Computed values

[DFT (r2SCAN)] InGaZnO4 (amorphous, low density, 4.75 g/cm³), O atom (bonded to 1 In and 2 Ga; 3.32 Å from the defect) at an O vacancy (charge 0; the missing O was bonded to 3 In and 1 Ga; nearest metals In at 2.0 Å, Ga at 2.0 Å, In at 2.2 Å, In at 2.5 Å and Zn at 3.5 Å) (remark: not checked against measurements; a learned potential made the glass; with the core hole its sign may differ): O 1s BE shift (initial state only) vs. mean O BE of the defect-free film = -0.24 eV, ΔEB(O 1s, initial state) with respect to the same site in the defect-free cell = -0.11 eV